Computed values

Calculations on hafnium titanate (I41md) (+3.6% uniaxial strain along [001], other dimensions held) with r²SCAN yield a frequency of the lowest Γ-point optical mode (negative values denote imaginary frequencies) of -137.6 cm-1.

With r²SCAN, we obtain for Al5Ga2P4Sb3 (R3m) (+4.5% biaxial strain in the (11-20) plane, other dimensions held) a frequency of the lowest Γ-point optical mode (negative values denote imaginary frequencies) of 36.99 cm-1.

With PET-OMat-S (machine-learned potential), we obtain for Cu3Ba2P (Pmm2) a modulus of rigidity (Hill average) of 20.92 GPa, a Hill-averaged Young's modulus of 54.26 GPa, a ν (Hill average) of 0.297, a longitudinal sound velocity vl (polycrystalline) of 3.595 km s⁻¹, a polycrystalline transverse sound velocity of 1.932 km s⁻¹ and a Debye temperature from elastic constants of 221.1 K.

Calculations on HfZrPt2S6Se2 (Cm) with rVV10 (remark: doubtful) yield a me* of 0.60 m_e.